Calculated properties

- MgAg6Au (space group P4/mmm): DFT-r2SCAN compression modulus 101 GPa
- MnNi2Ga3 (space group #123): DFT-r2SCAN compression modulus 137 GPa
- Ba3Rh2RuO9 (space group R3m): DFT-r2SCAN compression modulus 109 GPa
- Ti4RhZn (space group #123): DFT-r2SCAN compression modulus 144 GPa
- Sr2CuGe3 (space group Fmmm): DFT-r2SCAN compression modulus 58 GPa
- Mn3PSe8 (space group #166): r²SCAN+rVV10 compression modulus 37 GPa
- SrMgCuSi2 (space group #119): DFT-r2SCAN compression modulus 69 GPa
- Sc2PdGe2 (space group #127): DFT-r2SCAN compression modulus 114 GPa
- La2ZnO2 (space group I4/mmm): DFT-r2SCAN compression modulus 57 GPa
- BaZnBiAs (space group #139): r²SCAN+rVV10 compression modulus 47 GPa
- CsVI3 (space group P63/mmc): r²SCAN+U+rVV10 compression modulus 16 GPa
- CuGa5Te8 (space group P-42m): r²SCAN+rVV10 compression modulus 39 GPa
- Rh5Te8 (space group #164): DFT-r2SCAN compression modulus 69 GPa
- La2Cu3 (space group #63): DFT-r2SCAN compression modulus 57 GPa
- Sc4IrGa3 (space group Pmm2): DFT-r2SCAN compression modulus 90 GPa
- BaDy2CuO5 (space group Pnma): DFT-r2SCAN compression modulus 136 GPa